DFT results

When ordered Sc0.25Ga0.5Al0.25N (P3m1) is calculated with HSE06 hybrid DFT, the calculated E_gap is 3.84 eV.